{"compound": "OH/H-terminated GaAs(110) (OH on every top Ga, H on every top As)", "system": "etch step *Ga + *AsH2 + HBr(g) → *Ga-Br + AsH3(g) (HBr turning AsH2 into AsH3; once the site has reacted with 1 HBr), periodic surface cell, 1.35 nm² in area", "method": "r2SCAN+rVV10", "remark": "the surface is metastable, as it has a lower form", "r(Ga–Br) for the newly formed bond, product [angstrom]": 2.51}